Computed values

compound & space group & experiment & functional & computed minimum direct energy gap [eV] \\
\hline
Mg3V2O8 & C2/m & Mg3V2O8 (Cmce): optical gap = 3.85 eV (fundamental absorption boundary, optical absorption) & HSE06 & 4.99 \\
CaBiCrO$_5$ & Pbca & - & HSE06 & 2.16 \\